an O vacancy in amorphous In-Ga-Zn oxide (In:Ga:Zn = 1:3:2), 168-atom sample no. 6, Fermi level at the conduction band minimum, against ½O2 by DD-PBE0 (remark: a learned potential made the glass; not checked against measurements) => E_f + E_m (lowest formation energy, long-range migration barrier), q = +2 5.45 eV
interstitial H in amorphous Ga-Zn oxide (Ga:Zn = 1:5), 150-atom sample no. 7, Fermi level at the conduction band minimum, against ½H2 by DD-PBE0 (remark: a learned potential made the glass; the activation energy is too high, to judge by measurements) => E_f + E_m (lowest formation energy, long-range migration barrier), q = +1 0.86 eV
an O vacancy in amorphous In-Ga-Zn oxide (In:Ga:Zn = 2:1:3), 162-atom sample no. 5, Fermi level at the conduction band minimum, against ½O2 by HISS (remark: a learned potential made the glass; not checked against measurements) => E_f + E_m (lowest formation energy, long-range migration barrier), q = +2 4.04 eV
H interstitial in amorphous In₂O₃, mean over samples, Fermi level at the conduction band minimum, against ½H₂ by HSE06 (remark: a learned potential made the glass; the activation energy is too high, to judge by measurements) => E_f + E_m (lowest formation energy, long-range migration barrier), q = +1 -0.33 eV